Computed values

Fe3Ni3C2 in P321 (1/1 superlattice) was studied in PBEsol, where its reflectance at 589 nm equals 54.42 % and its n at 193 nm equals 1.375.